Relaxed structures from a DFT study of CH3CH2OH adsorbed on Ru(0001) precovered with 2.9 tmm per nm²

They can include metastable forms and reference structures, such as a clean host or a free molecule. Learned potentials proposed many of the starting structures, and made any amorphous part.

A slab (C14H24ORu64), relaxed in rev-vdW-DF2 with the first 32 atoms held:
103
Lattice="10.8425 0 0 -5.4212 9.3898 0 0 0 25" pbc="T T F"
Ru 0 1.565 6
Ru 2.711 1.565 6
Ru 5.421 1.565 6
Ru 8.132 1.565 6
Ru -1.355 3.912 6
Ru 1.355 3.912 6
Ru 4.066 3.912 6
Ru 6.777 3.912 6
Ru -2.711 6.26 6
Ru 0 6.26 6
Ru 2.711 6.26 6
Ru 5.421 6.26 6
Ru -4.066 8.607 6
Ru -1.355 8.607 6
Ru 1.355 8.607 6
Ru 4.066 8.607 6
Ru 1.355 0.783 8.138
Ru 4.066 0.783 8.138
Ru 6.777 0.783 8.138
Ru 9.487 0.783 8.138
Ru 0 3.13 8.138
Ru 2.711 3.13 8.138
Ru 5.421 3.13 8.138
Ru 8.132 3.13 8.138
Ru -1.355 5.477 8.138
Ru 1.355 5.477 8.138
Ru 4.066 5.477 8.138
Ru 6.777 5.477 8.138
Ru -2.711 7.825 8.138
Ru 0 7.825 8.138
Ru 2.711 7.825 8.138
Ru 5.421 7.825 8.138
Ru 0 1.571 10.26
Ru 2.717 1.567 10.257
Ru 5.42 1.569 10.258
Ru 8.139 1.568 10.257
Ru -1.351 3.894 10.253
Ru 1.355 3.907 10.277
Ru 4.072 3.906 10.261
Ru 6.786 3.905 10.278
Ru -2.716 6.268 10.256
Ru 0.015 6.269 10.253
Ru 2.721 6.265 10.281
Ru 5.422 6.264 10.283
Ru -4.063 8.603 10.277
Ru -1.351 8.608 10.273
Ru 1.364 8.604 10.278
Ru 4.071 8.612 10.258
Ru 1.347 0.797 12.299
Ru 6.787 0.796 12.299
Ru 1.388 5.468 12.309
Ru 4.068 5.469 12.309
Ru 6.752 5.458 12.318
Ru -1.348 5.555 12.324
Ru -2.729 7.831 12.307
Ru 0.023 7.837 12.304
Ru 4.063 0.739 12.357
Ru 9.488 0.808 12.376
Ru 2.7 3.119 12.359
Ru 5.432 3.116 12.366
Ru 0.008 3.19 12.366
Ru 8.126 3.189 12.364
Ru 2.707 7.827 12.379
Ru 5.429 7.824 12.376
C -0.11 4.065 14.384
C 8.195 4.109 14.363
C -1.366 4.827 14.411
C -1.344 6.262 14.438
C 9.491 0.599 14.533
C 4.041 0.727 14.524
C 4.058 2.173 14.505
C 2.815 2.918 14.508
C 5.317 2.891 14.514
C 5.324 7.811 14.55
C 4.064 8.533 14.526
C 2.798 7.82 14.552
H 0.76 4.679 14.685
H 7.34 4.751 14.658
H -2.259 6.78 14.756
H -0.417 6.754 14.763
H 4.947 0.246 14.916
H 3.118 0.268 14.904
H -0.436 1.043 14.946
H 6.168 2.3 14.876
H 1.949 2.36 14.886
H 8.161 3.176 14.949
H 2.891 3.928 14.93
H 2.844 6.79 14.925
H 5.275 6.782 14.923
H 8.585 1.055 14.952
H -0.121 3.13 14.967
H 5.271 3.89 14.966
H -4.673 8.375 14.963
H 1.955 8.389 14.963
O 4.131 5.362 16.664
H 3.996 6.288 16.934
H 1.526 4.612 16.999
H 3.749 3.485 17.307
C 3.585 4.508 17.679
C 2.106 4.76 17.922
H 1.934 5.789 18.276
H 4.158 4.617 18.618
H 1.717 4.073 18.688

A slab (C14H24ORu64), relaxed in rev-vdW-DF2 with the first 32 atoms held:
103
Lattice="10.8425 0 0 -5.4212 9.3898 0 0 0 25" pbc="T T F"
Ru 0 1.565 6
Ru 2.711 1.565 6
Ru 5.421 1.565 6
Ru 8.132 1.565 6
Ru -1.355 3.912 6
Ru 1.355 3.912 6
Ru 4.066 3.912 6
Ru 6.777 3.912 6
Ru -2.711 6.26 6
Ru 0 6.26 6
Ru 2.711 6.26 6
Ru 5.421 6.26 6
Ru -4.066 8.607 6
Ru -1.355 8.607 6
Ru 1.355 8.607 6
Ru 4.066 8.607 6
Ru 1.355 0.783 8.138
Ru 4.066 0.783 8.138
Ru 6.777 0.783 8.138
Ru 9.487 0.783 8.138
Ru 0 3.13 8.138
Ru 2.711 3.13 8.138
Ru 5.421 3.13 8.138
Ru 8.132 3.13 8.138
Ru -1.355 5.477 8.138
Ru 1.355 5.477 8.138
Ru 4.066 5.477 8.138
Ru 6.777 5.477 8.138
Ru -2.711 7.825 8.138
Ru 0 7.825 8.138
Ru 2.711 7.825 8.138
Ru 5.421 7.825 8.138
Ru 0.015 1.562 10.277
Ru 2.72 1.56 10.258
Ru 5.432 1.554 10.261
Ru 8.13 1.559 10.279
Ru -1.356 3.912 10.262
Ru 1.367 3.904 10.281
Ru 4.068 3.908 10.278
Ru 6.788 3.906 10.258
Ru 2.72 6.242 10.256
Ru -2.7 6.251 10.258
Ru 0.003 6.263 10.278
Ru 5.429 6.254 10.274
Ru -4.061 8.606 10.277
Ru -1.345 8.604 10.254
Ru 1.343 8.615 10.252
Ru 4.086 8.611 10.251
Ru 9.503 0.818 12.309
Ru 0 3.128 12.303
Ru 5.429 3.114 12.301
Ru 1.328 5.461 12.321
Ru 4.07 5.453 12.309
Ru -2.691 7.823 12.297
Ru 2.782 7.791 12.317
Ru 5.439 7.832 12.305
Ru 1.356 0.767 12.379
Ru 4.093 0.768 12.373
Ru 6.833 0.752 12.374
Ru 2.711 3.131 12.377
Ru 8.122 3.116 12.368
Ru -1.354 5.483 12.368
Ru 6.748 5.493 12.354
Ru 0.045 7.785 12.361
C 0.912 7.337 14.333
C 7.506 0.195 14.4
C 3.425 7.443 14.424
C 2.157 8.117 14.404
C 3.922 0.898 14.531
C 2.636 1.58 14.524
C 2.595 3.031 14.544
C 7.989 3.315 14.518
C 7.991 4.764 14.509
C -1.589 5.475 14.517
C 6.743 5.494 14.521
C 1.407 0.808 14.553
H 1.073 6.267 14.587
H 8.453 0.662 14.724
H 3.444 6.39 14.74
H 4.304 8.02 14.745
H 4.744 1.503 14.935
H 7.061 2.863 14.892
H 1.651 3.459 14.906
H 5.877 4.947 14.913
H -1.653 6.504 14.895
H 6.806 6.524 14.898
H 0.077 7.724 14.94
H 6.666 0.619 14.974
H 0.531 1.335 14.952
H 8.885 2.858 14.958
H 3.473 3.524 14.976
H -0.75 4.92 14.957
H -3.914 9.182 14.954
H -1.521 9.277 14.96
H 1.59 5.347 16.645
O 4.282 4.907 16.832
H 4.557 5.818 17.038
H 3.02 3.481 17.509
C 2.014 5.394 17.658
C 3.256 4.526 17.762
H 2.245 6.448 17.881
H 1.246 5.058 18.371
H 3.655 4.536 18.794

A slab (C14H24ORu64), relaxed in rev-vdW-DF2 with the first 32 atoms held:
103
Lattice="10.8425 0 0 -5.4212 9.3898 0 0 0 25" pbc="T T F"
Ru 0 1.565 6
Ru 2.711 1.565 6
Ru 5.421 1.565 6
Ru 8.132 1.565 6
Ru -1.355 3.912 6
Ru 1.355 3.912 6
Ru 4.066 3.912 6
Ru 6.777 3.912 6
Ru -2.711 6.26 6
Ru 0 6.26 6
Ru 2.711 6.26 6
Ru 5.421 6.26 6
Ru -4.066 8.607 6
Ru -1.355 8.607 6
Ru 1.355 8.607 6
Ru 4.066 8.607 6
Ru 1.355 0.783 8.138
Ru 4.066 0.783 8.138
Ru 6.777 0.783 8.138
Ru 9.487 0.783 8.138
Ru 0 3.13 8.138
Ru 2.711 3.13 8.138
Ru 5.421 3.13 8.138
Ru 8.132 3.13 8.138
Ru -1.355 5.477 8.138
Ru 1.355 5.477 8.138
Ru 4.066 5.477 8.138
Ru 6.777 5.477 8.138
Ru -2.711 7.825 8.138
Ru 0 7.825 8.138
Ru 2.711 7.825 8.138
Ru 5.421 7.825 8.138
Ru 0 1.571 10.262
Ru 2.716 1.567 10.258
Ru 5.42 1.569 10.259
Ru 8.139 1.567 10.255
Ru -1.35 3.894 10.253
Ru 1.354 3.907 10.277
Ru 4.072 3.905 10.261
Ru 6.785 3.905 10.277
Ru -2.715 6.268 10.258
Ru 0.015 6.269 10.252
Ru 2.721 6.265 10.278
Ru 5.423 6.264 10.283
Ru -4.063 8.603 10.278
Ru -1.351 8.609 10.274
Ru 1.363 8.605 10.278
Ru 4.072 8.611 10.257
Ru 1.344 0.796 12.302
Ru 6.787 0.796 12.298
Ru 1.388 5.472 12.306
Ru 4.069 5.47 12.306
Ru 6.753 5.457 12.32
Ru -1.346 5.555 12.325
Ru -2.73 7.831 12.308
Ru 0.021 7.837 12.305
Ru 4.061 0.742 12.356
Ru 9.485 0.804 12.373
Ru 2.698 3.125 12.358
Ru 5.432 3.115 12.367
Ru 0.005 3.189 12.37
Ru 8.123 3.188 12.36
Ru 2.705 7.823 12.377
Ru 5.427 7.823 12.379
C -0.142 4.022 14.405
C 8.167 4.119 14.351
C -1.38 4.812 14.414
C -1.333 6.245 14.444
C 9.47 0.584 14.525
C 4.016 0.741 14.524
C 4.043 2.188 14.508
C 5.312 2.889 14.516
C 2.811 2.95 14.509
C 4.039 8.518 14.522
H 7.323 4.785 14.627
C 2.777 7.803 14.55
C 5.3 7.799 14.552
H 0.733 4.609 14.734
H -0.4 6.719 14.775
H -2.24 6.779 14.76
H 3.08 0.276 14.862
H 4.911 0.251 14.927
H 8.559 1.04 14.935
H 6.155 2.294 14.887
H 1.931 2.41 14.876
H 8.102 3.194 14.944
H 2.898 3.959 14.936
H 2.827 6.778 14.939
H 5.239 6.771 14.93
H -0.46 1.015 14.953
H -0.194 3.075 14.965
H 5.279 3.891 14.965
H -4.711 8.36 14.995
H 1.932 8.368 14.963
H 2.336 1.07 16.691
O 1.398 0.939 16.914
H 9.749 1.833 17.233
H 1.133 2.983 17.288
C 0.991 2.005 17.788
C -0.468 1.798 18.136
H 10.229 0.821 18.617
H 1.609 2.002 18.704
H -0.81 2.583 18.825

A slab (C14H24ORu64), relaxed in rev-vdW-DF2 with the first 32 atoms held:
103
Lattice="10.8425 0 0 -5.4212 9.3898 0 0 0 25" pbc="T T F"
Ru 0 1.565 6
Ru 2.711 1.565 6
Ru 5.421 1.565 6
Ru 8.132 1.565 6
Ru -1.355 3.912 6
Ru 1.355 3.912 6
Ru 4.066 3.912 6
Ru 6.777 3.912 6
Ru -2.711 6.26 6
Ru 0 6.26 6
Ru 2.711 6.26 6
Ru 5.421 6.26 6
Ru -4.066 8.607 6
Ru -1.355 8.607 6
Ru 1.355 8.607 6
Ru 4.066 8.607 6
Ru 1.355 0.783 8.138
Ru 4.066 0.783 8.138
Ru 6.777 0.783 8.138
Ru 9.487 0.783 8.138
Ru 0 3.13 8.138
Ru 2.711 3.13 8.138
Ru 5.421 3.13 8.138
Ru 8.132 3.13 8.138
Ru -1.355 5.477 8.138
Ru 1.355 5.477 8.138
Ru 4.066 5.477 8.138
Ru 6.777 5.477 8.138
Ru -2.711 7.825 8.138
Ru 0 7.825 8.138
Ru 2.711 7.825 8.138
Ru 5.421 7.825 8.138
Ru 0.017 6.269 10.25
Ru 0 1.572 10.263
Ru 2.716 1.567 10.258
Ru 5.419 1.569 10.258
Ru 8.139 1.567 10.255
Ru -1.349 3.893 10.252
Ru 1.354 3.907 10.279
Ru 4.071 3.906 10.261
Ru 6.785 3.906 10.277
Ru -2.716 6.269 10.257
Ru 2.723 6.265 10.279
Ru 5.423 6.264 10.284
Ru -4.063 8.602 10.278
Ru -1.351 8.609 10.274
Ru 1.364 8.605 10.278
Ru 4.071 8.611 10.258
Ru 1.344 0.799 12.3
Ru 6.784 0.794 12.298
Ru 1.39 5.474 12.306
Ru 4.069 5.472 12.309
Ru 6.755 5.451 12.325
Ru -1.344 5.555 12.319
Ru -2.729 7.832 12.308
Ru 0.023 7.837 12.304
Ru 4.055 0.739 12.358
Ru 9.485 0.808 12.376
Ru 2.698 3.125 12.364
Ru 5.431 3.108 12.36
Ru 0.004 3.191 12.374
Ru 8.123 3.19 12.356
Ru 2.707 7.824 12.38
Ru 5.427 7.825 12.377
C 8.14 4.18 14.322
C -0.167 4.043 14.408
C -1.395 4.851 14.405
C -1.327 6.285 14.425
C 9.476 0.609 14.531
C 3.985 0.733 14.526
C 4.048 2.178 14.508
C 5.334 2.848 14.5
C 2.83 2.964 14.52
C 5.311 7.821 14.548
C 4.052 8.543 14.524
H 7.3 4.865 14.578
C 2.793 7.82 14.554
H 0.713 4.618 14.745
H -2.228 6.835 14.729
H -0.39 6.749 14.762
H 4.87 0.224 14.928
H 3.044 0.305 14.897
H -0.451 1.05 14.945
H 8.57 1.066 14.95
H 6.166 2.222 14.852
H 1.949 2.447 14.919
H 8.039 3.264 14.927
H 5.337 3.851 14.943
H 2.937 3.985 14.912
H 5.247 6.804 14.949
H -0.239 3.102 14.976
H 2.857 6.801 14.955
H -4.688 8.387 14.963
H 1.947 8.383 14.965
H 7.074 6.224 16.612
H 4.031 4.425 16.849
O 4.621 5.198 16.88
H 6.262 3.951 17.254
C 6.73 6.028 17.638
C 5.774 4.854 17.667
H 6.239 6.935 18.017
H -3.232 5.817 18.261
H 5.471 4.63 18.706

A slab (C14H24ORu64), relaxed in rev-vdW-DF2 with the first 32 atoms held:
103
Lattice="10.8425 0 0 -5.4212 9.3898 0 0 0 25" pbc="T T F"
Ru 0 1.565 6
Ru 2.711 1.565 6
Ru 5.421 1.565 6
Ru 8.132 1.565 6
Ru -1.355 3.912 6
Ru 1.355 3.912 6
Ru 4.066 3.912 6
Ru 6.777 3.912 6
Ru -2.711 6.26 6
Ru 0 6.26 6
Ru 2.711 6.26 6
Ru 5.421 6.26 6
Ru -4.066 8.607 6
Ru -1.355 8.607 6
Ru 1.355 8.607 6
Ru 4.066 8.607 6
Ru 1.355 0.783 8.138
Ru 4.066 0.783 8.138
Ru 6.777 0.783 8.138
Ru 9.487 0.783 8.138
Ru 0 3.13 8.138
Ru 2.711 3.13 8.138
Ru 5.421 3.13 8.138
Ru 8.132 3.13 8.138
Ru -1.355 5.477 8.138
Ru 1.355 5.477 8.138
Ru 4.066 5.477 8.138
Ru 6.777 5.477 8.138
Ru -2.711 7.825 8.138
Ru 0 7.825 8.138
Ru 2.711 7.825 8.138
Ru 5.421 7.825 8.138
Ru -1.349 3.882 10.245
Ru -2.729 6.272 10.248
Ru 0.031 6.27 10.245
Ru 0.004 1.561 10.28
Ru 2.721 1.562 10.261
Ru 5.423 1.565 10.262
Ru 8.138 1.558 10.28
Ru 1.365 3.908 10.279
Ru 4.074 3.906 10.261
Ru 6.779 3.909 10.278
Ru 2.717 6.259 10.28
Ru 5.428 6.259 10.274
Ru -4.061 8.602 10.274
Ru -1.35 8.608 10.278
Ru 1.365 8.606 10.28
Ru 4.072 8.604 10.265
Ru -1.34 5.472 12.246
Ru 1.36 0.779 12.305
Ru 6.779 0.781 12.308
Ru 0.019 3.136 12.328
Ru 8.105 3.139 12.331
Ru 6.79 5.439 12.342
Ru 1.365 5.46 12.329
Ru 4.07 5.476 12.306
Ru -2.676 7.831 12.339
Ru -0.015 7.843 12.33
Ru 4.067 0.77 12.368
Ru 9.496 0.794 12.385
Ru 2.7 3.135 12.364
Ru 5.43 3.135 12.369
Ru 2.708 7.82 12.382
Ru 5.441 7.815 12.381
C -2.712 4.767 14.239
C -0.185 4.773 14.222
C -1.433 6.957 14.221
C -1.446 5.497 14.339
C 4.043 0.905 14.527
C 4.032 2.355 14.52
C 2.773 3.072 14.528
C 5.284 3.086 14.527
C 2.825 7.91 14.548
C 4.089 8.627 14.536
C 9.52 0.689 14.557
H -0.205 3.723 14.579
H 8.161 3.726 14.619
H 0.699 5.311 14.615
H 7.244 5.293 14.648
H -0.51 7.436 14.606
H -2.332 7.473 14.616
C 5.339 7.888 14.553
H 3.133 0.439 14.928
H 4.959 0.452 14.93
H 1.92 2.504 14.922
H 6.138 2.533 14.939
H 2.82 4.09 14.935
H 5.216 4.107 14.925
H 1.97 8.489 14.924
H -0.405 1.138 14.957
H 8.614 1.152 14.968
H 2.87 6.891 14.95
H 5.266 6.872 14.962
H -4.648 8.442 14.961
H 1.555 7.352 16.701
O 0.814 6.75 16.89
H -1.74 6.082 17.046
H -0.578 8.311 17.034
C -0.185 7.465 17.631
C -1.301 6.496 17.965
H -2.094 7.006 18.531
H -0.918 5.663 18.57
H 0.25 7.883 18.558
